Simulation summary

## rhombohedral TiBiAl2O6 in R3, No. 146
PBEsol results
formation energy per atom: -2.5 eV atom⁻¹

## cubic FePd (iron palladium) in Pm-3m, No. 221
MACE-MPA-0 (machine-learned potential) results
remark: not the ground state
formation energy per atom: 0.1 eV atom⁻¹

## tetragonal K2OsH5Br in I4mm, No. 107
RPBE results
remark: not the ground state
directionally averaged hole effective mass (harmonic mean): 1.495 mₑ
highest spin moment of any atom: 1.103 μ_B

## trigonal In2BP2As in P3m1, No. 156
PBEsol+D3(BJ) results
density of states within about 0.2 eV of the Fermi energy: 0.064 states/eV per atom

## TiCo2Ta in P4/mmm
PBEsol results
remark: not the ground state
theoretical E_gap: 0.0 eV

## ZnSiO3 in R32, -3% uniaxial strain along [0001], other dimensions held
PBE+D3 results
theoretical E_gap: 3.4 eV

## Ba2SnPbO6 in P4/mmm, -1% biaxial strain in the (100) plane
PBE results
remark: doubtful
density of states within about 0.2 eV of the Fermi energy: 0.036 states/eV per atom

## orthorhombic TaFe2B4 in Immm, No. 71
PET-OMat-S (machine-learned potential) results
volume per atom: 9 Å³/atom

## cubic Ni2AgSn in Fm-3m, No. 225, biaxially strained by +1.6% in the (111) plane
PBE results
lattice constant a: 6.236 Å
ρ_calc: 9.428 g/cc
⟨d_NN⟩: 2.644 Å
minimum first-shell distance around Sn: 2.636 Å
longest Sn–neighbour distance in the first coordination sphere: 2.721 Å
lattice strain perpendicular to the (111) planes: -1.120 %

## Ti3Al5 in Pmmm, +3% biaxial strain in the (010) plane
PW91 results
density of states within about 0.2 eV of the Fermi energy: 0.654 states/eV per atom

## trigonal MoReS4 in P-3m1, No. 164
PBE+D3(BJ) results
density of states within about 0.4 eV of the Fermi energy: 0.449 states/eV per atom

## trigonal elemental selenium
PBE results
Voigt–Reuss–Hill shear modulus: 6.97 GPa
E_Hill: 17.02 GPa
elastic stiffness constant C11: 8.52 GPa
elastic stiffness constant C12: 2.85 GPa
elastic stiffness constant C13: 9.85 GPa
lab value: shear modulus 6.6 GPa (trigonal gray, polycrystal), Young's modulus 24 GPa, C11 18.7 GPa (hexagonal, single crystal, 300 K), C12 7.1 GPa (hexagonal, single crystal, 300 K), C13 25.2 GPa (trigonal, single crystal, 298 K)

## monoclinic In3Al2P4Sb in Cm, No. 8
HSE06 results
theoretical E_gap: 1.6 eV

## hexagonal LaPd2 in P6/mmm, No. 191
PBEsol results
ρ_calc: 8.925 g/cc
⟨d_NN⟩: 2.795 Å
lattice constant a: 4.492 Å
length of lattice vector c: 3.746 Å
mean bond length between the Pd site and its 3 nearest neighbours: 2.593 Å

## SiSn in I-4m2
rSCAN results
density of states within about 0.2 eV of the Fermi energy: 0.372 states/eV per atom
mean Fermi velocity ⟨v_F⟩: 13.05 10⁵ m/s

## CuAlTe2 in I-42d, -2.4% uniaxial strain along [110]
HSE06 results
theoretical direct gap E_g,dir: 1.920 eV
lab value: unstrained CuAlTe2 (I-42d): band gap 2.06 eV (approximate)